First-principles data

Within vdW-DF2, GaAlBAs2P [C2] is found to have an electron effective mass m* of 0.37 mₑ.